Simulation summary

Within HSE06 hybrid DFT, a substitutional iridium impurity at the yttrium site (Ir_Y) in AlB2-type YB2 (1 in 8) is found to have a near-Fermi-level density of states (DOS, window half-width ≈ 0.4 eV) of 0.151 states/eV per atom.

A (001) film of MgZrSn (about 8 Å thick (on the ordered crystal's own axes)) was studied in HISS, where its E_vac − EF equals 4.4 eV.

Within B3LYP, CaZnO2 (P3121, No. 152) is found to have a calculated largest eigenvalue gap in the neighborhood of the Fermi level of 4.290 eV and a calculated occupied-unoccupied gap of 4.290 eV.

MnRu5 (P2/m) was studied in vdW-DF-C09, where its net magnetization equals 0.2 Bohr magnetons per atom.

Within r2SCAN+D3(BJ), a neutral vacant scandium site (Va_Sc) (site 2 of 3) in Sc5ZrIn4 (P4/mmm, No. 123) (40-atom cell, from the pure elements) is found to have an energy of formation of 1.5 eV.

Within DFT (PBEsol), InAu2Sb (R-3m, No. 166) is found to have a V/N of 22 Å³/atom.

A substitutional copper impurity at the silicon site (Cu_Si) (site 1 of 2) in SiO2 (Ibam, No. 72) (1 in 12) was studied in DFT (PBEsol), where its M_tot per cell equals 3 μ_B and its largest on-site spin moment equals 1.046 μ_B.

A neutral carbon-on-boron antisite defect (C_B) in Zr6B2CS3 (P-1, No. 2) (36-atom cell, from the pure elements) was studied in DFT (PBEsol), where its energy of formation equals -0.6 eV.

TiIrPt2 (P4/mmm, No. 123) was studied in WC, where its near-Fermi-level density of states (DOS, window half-width ≈ 0.4 eV) equals 0.515 states/eV per atom.

Within HSE06 hybrid DFT, a sheet of NbWS3Se is found to have a near-Fermi-level density of states (DOS, window half-width ≈ 0.4 eV) of 0.288 states/eV per atom.

A substitutional germanium impurity at the aluminum site (Ge_Al) in Co2AlSi2 (P-3m1, No. 164) (1 in 9) was studied in WC, where its near-Fermi-level density of states (DOS, window half-width ≈ 0.4 eV) equals 0.313 states/eV per atom.

Within DFT (PBEsol), In3GaAs4 (Amm2, No. 38) is found to have a V/N of 28 Å³/atom.

Sr6MgAg(100) (I4/mmm, No. 139) (14.3 Å film) was studied in MACE-MPA-0 (machine-learned potential), where its γ_surf equals 0.3 J/m².

Within r2SCAN meta-GGA, the (100) surface of Hf2PdGe2 (P4/mbm) (13.1 Å film) is found to have a γ_surf of 1.9 J/m².

Within rMS-RPBEl, Ta2W3MoN6 (P3m1, No. 156) is found to have a near-Fermi-level density of states (DOS, window half-width ≈ 0.4 eV) of 0.611 states/eV per atom.

A neutral vacant arsenic site (Va_As) (site 4 of 5) in In8P3As5 (P3m1, No. 156) (48-atom cell) was studied in r2SCAN meta-GGA, where its calculated largest eigenvalue gap in the neighborhood of the Fermi level equals 0.245 eV and its calculated occupied-unoccupied gap equals 0.000 eV.

BaHfAsPO8 (Cm, No. 8) was studied in HSE06 hybrid DFT, where its V/N equals 16 Å³/atom.

Within HSE06 hybrid DFT, CdZn3S2Se2(010) (Cm, No. 8) (9.9 Å film) is found to have an average nearest-neighbor distance of 2.364 Å, a slab thickness d between the centres of the outermost atoms of 8.460 Å and a smallest interatomic separation of 2.258 Å.

Hg2Zn3Se4Te (R3m, No. 160) was studied in HSE03, where its electron band mass equals 0.06 m_0.

Within DFT (PBEsol), H2V2O5(100) (C2/m, No. 12) (11.9 Å film) is found to have a near-Fermi-level density of states (DOS, window half-width ≈ 0.2 eV) of 0.359 states/eV per atom, a spin polarization P close to the Fermi level of 98.09 % and a largest on-site spin moment of 0.981 μ_B.

Within HSE06 hybrid DFT, the (110) surface of PtAu3 (Pmmm) (11.6 Å film) (remark: doubtful: it includes the strain energy of another functional's geometry) is found to have a γ_surf of 1.0 J/m².

Within r2SCAN+SOC, a substitutional palladium impurity at the aluminum site (Pd_Al) in Pt3Al (I4/mcm, No. 140) (25% Pd) is found to have a near-Fermi-level density of states (DOS, window half-width ≈ 0.4 eV) of 0.822 states/eV per atom.

Within r2SCAN meta-GGA, Sc2AsSb (R-3m, No. 166) is found to have a unit-cell edge length a of 3.997 Å, a c-axis lattice parameter of 19.91 Å, a density ρ of 5.184 g/cc, an average nearest-neighbor distance of 2.804 Å and a smallest interatomic separation of 2.764 Å.

Within HSE06 hybrid DFT, Co2Ni2Cu(10-10) (P-3m1, No. 164) (8.5 Å film) is found to have a net magnetization of 1.1 Bohr magnetons per atom.